DFT results

At the DFT-LDA level, CsPbI2Br (space group P4/mmm) shows a formation energy of -1.34 eV per atom. In the lab, TaN (hexagonal) shows a formation enthalpy of -251 kJ/mol, or -1.3 eV/atom (298 K). According to PW91, hexagonal tantalum nitride (space group P$\bar{6}$2m, #189) has a formation energy of -1.24 eV per atom. According to SevenNet-l3i5 (machine-learned potential), PtPdGe2 (space group Pmc21) has a formation energy of -0.48 eV per atom. According to GGA-PBE, an isolated sheet of ordered W$_{0.5}$Mo$_{0.5}$Te$_2$ has a formation energy of -0.19 eV per atom.